Computed values

| crystal | symmetry | case | method | result | measured |
|---|---|---|---|---|---|
| Bi2CuO4 | P4/ncc | - | r2SCAN+U+rVV10 | calculated density 8.76 g/cm^3; ΔE vs. competing phases -27 meV/atom | density 8.64 g/cm³ (kusachiite, X-ray density) |
| MgO3Zn2 | Cc | - | HSE06 hybrid DFT | E_form -1.94 eV per atom | - |
| (11-24) AlAuTi surface | P6_3/mmc | - | r2SCAN meta-GGA | workfunction 4.16 eV | - |
| (311) VZn4Zr surface | F-43m | - | r2SCAN meta-GGA | surface energy 1.70 J m⁻² | - |
| Cu2HgSnTe4 | Pc | no spin | r2SCAN+rVV10 | calculated density 6.69 g/cm^3; atomization energy per atom 2.96 eV per atom; density of states at the Fermi level 0.009 per eV per atom | Cu2HgSnTe4 (tetragonal, I-42m): density 6.7539 g/cm³ (calculated from lattice parameters, X-ray diffraction) |
| AlCuI4 | I-4 | - | the study of doping limits (r2SCAN+rVV10, against HSE06's band edges) | E_pin(p-type) − E_VBM -0.06 eV; CBM energy minus n-type Fermi-level pinning energy 2.34 eV | - |
| Al3N4Sc | Cm | - | r2SCAN meta-GGA | shear modulus G 90 GPa; Young's modulus E 233 GPa | - |
| Ca2O8Sn3 | C2/m | - | r2SCAN meta-GGA | computed minimum direct band gap 3.55 eV | - |
| Co2Mn2NiRhSn2 | R3m | - | r2SCAN meta-GGA | highest magnetic moment on any atom 3.73 μB; net magnetization 1.14 T; abs((N_↑ − N_↓)/(N_↑ + N_↓)) at EF 71 %; energy advantage of parallel spin alignment over the best alternative arrangement 136 meV per magnetic atom | - |
| Hf3SSb | P4/nmm | - | r2SCAN+D4 | mean atomic volume 20.5 A^3/atom | - |
| Cd2O4Ti | Fd-3m | - | r2SCAN meta-GGA | mean atomic volume 13.0 A^3/atom | - |
| CuHf3Na5O18Te3 | P-1 | - | r2SCAN meta-GGA | bulk modulus 74 GPa | - |